Computed values

Formula & Symmetry & Case & Theory & Remark & Result \\
\hline
lithium yttrium iodide LiYI$_{4}$ & P2/m & - & DFT (r2SCAN) & - & mean atomic volume 39 Å³ per atom \\
BiAlTeO$_{6}$ & P-31c & - & r2SCAN+rVV10 & - & bulk modulus K 159 GPa \\
orthorhombic CaTiO$_{3}$ & - & - & an optimally tuned hybrid (PBE-based) & - & calculated difference between the minimum direct gap and the fundamental gap with the optimally tuned hybrid functional 0.00 eV; tuned short-range exact-exchange mixing parameter 23.3 %; quadratic spread of the Wannier function used to tune the functional 1.14 Å² \\
CoAg24Sn7 & Imm2 & dilute Co solute & DFT (r2SCAN) & with the Co on Ag & solution energy E$_{sol}$ of the solute 0.95 eV; dissolution energy per dopant atom at saturation 0.95 eV; change in supercell volume induced by a single dopant atom -5.7 Å³; dopant–vacancy binding energy 0.03 eV \\
Ti6Mn5Al & Immm & - & DFT (r2SCAN) & - & bulk modulus K 58 GPa \\
palladium boride Pd$_{5}$B & P2$_{1}$/c & (1 2 -1) facet & DFT (r2SCAN) & - & surface energy per unit area 1.7 J m⁻² \\
HfOS & P2$_{1}$3 & - & DFT (r2SCAN) & - & mean atomic volume 15 Å³ per atom \\
vanadium phosphide VP$_{4}$ & C2/c & - & DFT (r2SCAN) & - & mean atomic volume 17 Å³ per atom \\
copper cadmium fluoride CuCdF$_{4}$ & I4/mcm & - & DFT (r2SCAN) & - & E$_{f}$ -2.2 eV/atom \\
intermetallic Lu$_{3}$Pd$_{2}$Ga$_{9}$(0 1 2) & Immm & - & DFT-PBEsol & - & surface energy per unit area 1.2 J m⁻² \\
cesium niobium indium arsenide Cs$_{13}$Nb$_{2}$In$_{6}$As$_{10}$ & P-1 & - & r2SCAN+rVV10 & the magnetic order is undecided & total magnetic moment per atom 0.0 μB per atom \\
TiGeTe$_{4}$ & P2/m & - & r2SCAN+D4 & - & interlayer sliding barrier 1.58 meV/Å²; sliding energy barrier (higher value if there are two interlayer gaps) 1.58 meV/Å² \\
hafnium oxide Hf$_{4}$O & Cmce & (0 1 1) facet & r2SCAN+rVV10 & - & surface energy per unit area 2.4 J m⁻² \\
Ag$_{3}$AsSe$_{3}$(11-20) & R3c & - & PET-MAD, on structures that it relaxed and DFT didn't & on (11−20) & MLIP activation barrier E$_{a}$ for H$_{2}$S dissociation from the gas phase at MLIP-optimized geometries 0.00 eV \\
nickel rhodium zirconium oxide Ni$_{8}$Rh$_{15}$ZrO$_{32}$ & P1 & - & r2SCAN+U & - & bulk modulus K 179 GPa \\
ZnAlBS4 & I-4 & - & r2SCAN+rVV10 & - & calculated E$_{g}$^dir 3.45 eV \\
lead beryllium tin telluride Pb$_{7}$BeSn$_{24}$Te$_{32}$ & R3m & - & DFT (r2SCAN) & - & mean atomic volume 34 Å³ per atom \\
calcium scandium arsenide CaScAs & I4/mmm & - & DFT (r2SCAN) & - & modulus of rigidity 41 GPa; Young's modulus 100 GPa \\
antiperovskite K$_{3}$OBr & - & - & r2SCAN+rVV10 & - & calculated density 2.59 g/cm3; energy relative to competing phases 3 meV per atom; atomization energy per atom 2.94 eV/atom \\
HfTaGaC & P63mc & - & DFT (r2SCAN) & - & E$_{f}$ -0.7 eV/atom \\
barium manganese oxide BaMnO$_{4}$ & Pnma & - & r2SCANh & the magnetic order is undecided & total magnetic moment per atom 0.2 μB per atom \\
LaErO3 & Pnma & - & DFT (r2SCAN) & 4f moments left out & total magnetic moment per atom 0.0 μB per atom \\
YPtGa3 & Pnma & neutral Y vacancy, Y-rich & DFT (r2SCAN) & - & formation enthalpy 3.2 eV \\
L12 Pd3Sn & Pm-3m & (110) surface & DFT (r2SCAN) & - & surface energy per unit area 1.5 J m⁻² \\
cadmium zinc platinum telluride Cd$_{8}$Zn$_{23}$PtTe$_{32}$ & P-42m & - & r2SCAN+rVV10 & - & largest atomic magnetic moment 0.62 μB; saturation magnetization 0.00 T; min(E$_{non}$-FM) − E$_{FM}$ -12 meV per magnetic atom \\
Ti$_{2}$SiN & P6$_{3}$/mmc & neutral N vacancy, μ_N at the N-rich limit & r2SCANh & - & formation enthalpy 4.3 eV \\
intermetallic MgRhIn$_{4}$ & I4/mcm & - & r2SCAN+rVV10 & - & mean atomic volume 21 Å³ per atom \\
intermetallic GdCd$_{2}$Sn(1 1 3) & P4/mmm & - & DFT (r2SCAN) & - & surface energy per unit area 0.8 J m⁻² \\
lanthanum magnesium zinc phosphide LaMg$_{2}$ZnP$_{3}$ & P6$_{3}$/mmc & - & DFT (r2SCAN) & - & total magnetic moment per atom 0.0 μB per atom \\
CaAl2O4 & P21/m & neutral O vacancy & DFT (r2SCAN) & - & change in total supercell magnetisation on introducing a vacancy 0.00 μB \\
Ga$_{4}$GeSb$_{2}$Se & I-42m & - & HSE06+D3 & - & calculated E$_{g}$^dir 0.82 eV; calculated energy gap including spin-orbit interaction 0.60 eV; calculated density 5.52 g/cm3; energy relative to competing phases 33 meV per atom \\
yttrium iridium oxide Y$_{2}$IrO$_{6}$ & P2$_{1}$/c & - & DFT (r2SCAN) & - & calculated density 6.60 g/cm3; energy relative to competing phases 38 meV per atom; atomization energy per atom 6.07 eV/atom \\